Formula	Space group	System	Method	Result
stannite Cu2CdSiTe4	I-42m	+2.4% biaxial strain in the (110) plane, other dimensions held	PET-OMat-S (machine-learned potential)	strain-induced change in total energy 10.84 meV per atom; mean in-plane stress σ_∥ (positive = tensile) 2.369 GPa
Hf4TeSe3	#5	-0.8% biaxial strain parallel to (010)	PET-OMAD-S (machine-learned potential)	strain-induced change in total energy 1.897 meV per atom; mean in-plane stress σ_∥ (positive = tensile) -1.902 GPa
wolfram	#227	+0.75% biaxial strain parallel to (001)	GFN1-xTB (tight binding)	strain-induced change in total energy 1.291 meV per atom; mean in-plane stress σ_∥ (positive = tensile) 1.309 GPa
Y3AgPd2Si2Ge	#38	ε_[100] = +3%, uniaxial	SevenNet-0 (machine-learned potential)	strain-induced change in total energy 4.782 meV per atom; tension-positive uniaxial stress 2.638 GPa